HSE06 run on HgZn26O27 (F-43m, no. 216) finished: calculated band gap Eg = 2.12 eV
r2SCAN run on IrSi64 (R-3m, no. 166) finished: density ρ = 2.54 g/cc, decomposition energy ΔEd (compound minus competing phases) = 58 meV/atom, cohesive energy per atom = 4.67 eV per atom, electronic DOS g(EF) = 0.14 per eV per atom
HSE06 run on NaTbSi2O6 (P-1, no. 2) (remark: 4f levels left out) finished: calculated band gap Eg = 5.99 eV
HSE06 run on chalcopyrite zinc tin phosphide finished: calculated minimum vertical gap between the valence and conduction bands = 1.73 eV; vs experiment: band gap = 1.45 eV (298 K)
r2SCAN+rVV10 run on Tl2GeSe3 (P-1) finished: elastic shear modulus = 8 GPa, Young's modulus E = 22 GPa
PET-MAD, on structures that it relaxed and DFT didn't run on Pd3Bi2S2 (C2/m), (001) surface (remark: on (001), C next to Pd, O to Bi) finished: CO2 dissociation barrier starting from the gas-phase molecule, with energies and relaxed structures from a machine-learned interatomic potential = 2.53 eV, MLIP activation barrier Ea for dissociation of adsorbed CO2 at MLIP-optimized geometries = 2.77 eV, CO2 dissociation TS energy from a machine-learning potential on structures it optimized = 2.53 eV, CO2 dissociation final-state energy EFS (adjacent fragments, ML potential energies and geometries) = 1.90 eV
PBEsol run on Nb6RuPd (Pm-3, no. 200) finished: elastic shear modulus = 85 GPa, Young's modulus E = 225 GPa
r2SCAN run on Sr8Mn3N8(11-1) surface (C2/m, no. 12) finished: surface energy σ = 0.71 J/m²